DFT results

- zinc-blende GaP (space group F-43m), Mg on Ga's site next to Si on Ga's site, charge 0, Cs symmetry: PBEsol at r2SCAN's lattice mean distance from Si to 4 P neighbours (for the defect's Si, 64-site cell, one k-point) 2.284 Å